DFT results

| Crystal | Space group | Functional | Formation energy per atom [eV per atom] |
|---|---|---|---|
| Bi4 Cs1 Ni4 Te2 Y5 | #156 | r2SCAN+rVV10 | -0.98 |
| Al2 Co1 Zr6 | #189 | r2SCAN | -0.33 |
| Ba3 O9 Sc4 | #148 | r2SCAN+rVV10 | -3.59 |
| As1 Cs2 In2 Sb2 | #14 | PBEsol | -0.40 |